First-principles data

formula  case  theory  remark  Ru 3d5/2 relative binding energy (substrate line set to zero) [eV]
clean RuAl(110) surface  surface Ru atom (bonded to 6 Al and 4 Ru, and to Cl of the adsorbate; level with the adsorbate-free surface's top heavy atom; one of 2 alike) beside reacted HfCl4 (split into Cl3Hf (on Al and Ru) and Cl (on Al and Ru)), coverage 1.00 per nm²  RPBE ΔSCF on r²SCAN+rVV10 geometries  its lab check passed, but had no case like this; other products may be lower  -0.04